Simulation summary

* tetragonal Zr₈Cu₂GaPd (space group P422, #89): WC (remark: doubtful: it includes the strain energy of another functional's geometry) Zr₄CuGa–Zr₄CuPd mixing energy (I422 endmembers as reference) 16.40 meV/atom